Calculated properties

crystal; theory; mean Bader charge (Na) [e]; mean Bader charge (Ni) [e]; mean Bader charge (Cr) [e]; mean Bader charge (F) [e]
weberite-type Na2NiCrF7; r²SCAN+U; 0.92; 1.51; 2.06; -0.77